HSE06-D3(BJ)//r²SCAN+rVV10 gives the etch step (*Ge)2(*GeH)Ge(OH) + HBr(g) → (*Ge)2(*GeH)GeBr + H2O(g) (HBr replacing OH) on Ge(100)-(2×1), with one OH and one H on each dimer, and every OH on the same side of the row (at the Ge that starts bonded to O at 1.80, Ge at 2.44, Ge at 2.45 and Ge at 2.52 Å, whose 1.80 Å bond breaks, 1.28 nm² cell) (remark: not checked against measurements) a relative energy of the separated products (separated reactants = 0) of -0.93 eV, a reaction energy from separated reactants to adsorbed products of -1.50 eV and an E_des of the gaseous product of 0.57 eV.
HSE06 on r²SCAN geometries predicts that an O atom (bonded to 2 In and 1 Ga; 3.52 Å from the defect) at two interstitial H from a split H2 (charge 0; as one H on metal and a hydroxyl; the metals nearest to either H are Zn at 1.7 Å, Zn at 2.0 Å, In at 2.5 Å, In at 2.6 Å and In at 2.6 Å) in non-crystalline In–Ga–Zn oxide with [In]:[Ga]:[Zn] = 5:1:3 (remark: such values missed their lab check; a learned potential made the glass) has a ¹⁷O quadrupolar coupling constant C_Q of 4.48 MHz.
r²SCAN+rVV10 gives the etch step (*Si)2(*SiBr)SiBr + Cl2(g) → (*Si)2SiBrCl + *SiBrCl (Cl2 breaking the Si-Si dimer bond) on Br-terminated Si(100)-(2×1) (one Br per dimer atom) (periodic slab with a lateral area of 1.18 nm²) (remark: its k-points omit Γ, so the gap may be too wide) a position of the slab's highest filled level prior to reaction, with the vacuum level set to zero of -5.95 eV and an E_LUMO − E_vac of the slab before reaction of -4.47 eV.
ωB97M-V/SMD//B3LYP-D4 gives the aqueous-phase hydrolysis of the In-N linkage by H3O⁺ in the In(OH)2(H2O)-NH2 cluster representing InN (3 additional explicit water molecules, 1 M etchant, hydrolysis) (remark: this method missed its lab check; the metal has fewer neighbors than in many solids, so may react far more easily than its film; the metal may hold too few waters; ωB97M-V's barriers on metals are below measured ones) a ΔG‡ at 25 °C (maximum rise in G from the reactants or any prior minimum) of 55.3 kJ/mol and a decadic logarithm of the Eyring–Polanyi rate per bond in s⁻¹ at 25 °C with etchant at 1 mol dm⁻³ of 3.1.